{"compound": "Ga₂SSe", "system": "sheet", "method": "MS2", "remark": "doubtful", "electron affinity [eV]": 3.53}
{"compound": "Pb₃S₈Zr", "system": "sheet", "method": "PBE", "electron affinity [eV]": 6.53}
{"compound": "CdSe₂Sn", "system": "sheet", "method": "HSE06", "remark": "doubtful", "electron affinity [eV]": 3.60}
{"compound": "GeSb₂SeTe₃", "system": "sheet", "method": "HSE06", "remark": "doubtful", "electron affinity [eV]": 5.16}
{"compound": "GeS₄Sn", "system": "sheet, uniaxial strain ε_yy = +1%, y in-plane and ⊥ shortest lattice vector", "method": "HSEsol", "electron affinity [eV]": 5.48}
{"compound": "BN", "system": "sheet, +0.8% biaxial strain in its plane", "method": "r²SCAN", "electron affinity [eV]": 0.81}
{"compound": "Al₂SSe", "system": "sheet, lattice fixed to that of Ga₂SeS", "method": "PBEsol", "remark": "doubtful", "electron affinity [eV]": 3.92}
{"compound": "HfS₄Se₂Sn₂", "system": "sheet, ε_biax = +2.4% in plane", "method": "WC", "remark": "doubtful", "electron affinity [eV]": 5.88}
{"compound": "BiGaTe₃", "system": "sheet", "method": "HSE03", "remark": "doubtful", "electron affinity [eV]": 4.97}
{"compound": "Sb2Se2Te", "system": "sheet", "method": "PBEsol", "remark": "doubtful", "electron affinity [eV]": 4.30}
{"compound": "PtSSe", "system": "sheet", "method": "HSE06", "remark": "doubtful", "electron affinity [eV]": 4.74}
{"compound": "MoS₂ (molybdenum(IV) sulfide)", "system": "sheet, ε_biax = +4.5% in plane", "method": "LDA", "electron affinity [eV]": 5.03}
{"compound": "Ga₄S₂SeTe", "system": "sheet, ε_biax = +4% in plane", "method": "PBEsol+D3(BJ)", "remark": "doubtful", "electron affinity [eV]": 4.57}
{"compound": "HfO2", "system": "sheet", "method": "LDA", "electron affinity [eV]": 3.30}
{"compound": "ZrS2", "system": "sheet, +4% uniaxial strain along a shortest lattice vector, other dimensions held", "method": "PBE", "electron affinity [eV]": 5.18}
{"compound": "MgO₂Sn", "system": "sheet", "method": "PBE+D3", "remark": "doubtful", "electron affinity [eV]": 1.27}